r2SCAN+rVV10//rev-vdW-DF2 gives B2 IrAl in Pm-3m a formation enthalpy at 298 K including harmonic vibrational contributions of -1.015 eV atom⁻¹. r2SCAN+rVV10//rev-vdW-DF2 predicts that V$_5$P$_3$ in #193 (remark: not checked against measurements) has a formation enthalpy at 298 K including harmonic vibrational contributions, with solid V and black phosphorus as reference states of -0.873 eV atom⁻¹.